Task: estimate the r2SCAN on rescaled PBEsol geometries result for a free-standing 1.2 nm thick (110) film of CoAl (space group Pm-3m) (6 atomic layers) (remark: this method missed its lab check on elements' work functions).
Answer: work function Φ 4.92 eV

Q: What does scalar-relativistic r2SCAN give for an isolated pair of neutral Br and Nb atoms (lowest electronic state found, classical scattering by the repulsive part of the potential, Br striking Nb at rest, by laboratory energy) (remark: not checked against measurements)?
A: The S$_{n}$(E = 186 eV) is 442 eV Å², the S$_{n}$(E = 558 eV) is 821 eV Å², the S$_{n}$(E = 1860 eV) is 1440 eV Å² and the S$_{n}$(E = 5580 eV) is 2280 eV Å².

Task: estimate the transition-state theory on RPBE with r2SCAN+rVV10's prefactor result for a single Mo adatom at an Cu-substituted close-packed step of Mo(110), with every second edge atom replaced by Cu (remark: the same calculation in r2SCAN+rVV10 missed its lab check on barriers; the adatom is metastable, as it's lower once it enters or rearranges the surface; the added element's arrangement is assumed).
Answer: step-edge diffusion hop rate per path along the lower side of the step at 25 °C 14 s⁻¹, step-edge diffusion hop rate per path along the lower side of the step at 100 °C 2700 s⁻¹, step-edge diffusion hop rate per path along the lower side of the step at 250 °C 1e+06 s⁻¹ and step-edge diffusion hop rate per path along the lower side of the step at 400 °C 2.7e+07 s⁻¹

Q: What does HSE06 ΔSCF on r2SCAN geometries give for Br on O's site in alpha-quartz SiO2 (space group P3221) (charge +1, atom: O with 2 Si at 1.58 to 1.65 Å, 3.2 Å from the defect) (remark: such values missed their lab check)?
A: The ΔE$_{B}$(O 1s) relative to the perfect crystal is 1.36 eV.